Crystal, Case, Functional, Remark, Result
splitting of AlH3(N(CH3)3)* into AlH3* and N(CH3)3* on the Ru(0001) surface precovered with 5.9 Cl per nm², 1.02 nm² cell, optB88-vdW//rev-vdW-DF2, "the same calculation in rev-vdW-DF2 missed its lab check on clean surfaces' barriers; the barrier may be too high, as the path starts above the reactants' lowest state", activation barrier relative to the adsorbed reactant 1.61 eV; transition-state energy referenced to the vapor-phase reactant -1.86 eV; ΔE_TS relative to the clean surface (gas-phase reference for both) 0.83 eV
"SiH2Cl2(ads) → SiHCl2(ads) + H(ads) on WSi2(112) (tetragonal, Si termination, W precoverage 18.5 nm⁻²)", 1.24 nm² cell, RPBE//rev-vdW-DF2, "the surface itself rearranges; an adsorbed state may be short-lived; it may split as it lands; the layer is metastable; only an estimate, as no saddle converged; a reactant or product has no intact minimum; further bonds break past the saddle", activation barrier relative to the adsorbed reactant 0.09 eV
the reaction Ir(CH2CHCH2)3* → Ir(CH2CHCH2)2(CH2CHCH)* + H* on Ir(111) precovered with 1.9 CH2CHCH2 per nm², 1.61 nm² cell, r²SCAN+rVV10//rev-vdW-DF2, the same calculation in rev-vdW-DF2 missed its lab check on clean surfaces' barriers, activation barrier relative to the adsorbed reactant 0.78 eV
Hf(NH2)Cl* → Hf(HCl)(NH)* on Hf/N-terminated HfN(100), -, rev-vdW-DF2, this method missed its lab check, activation barrier relative to the adsorbed reactant 3.58 eV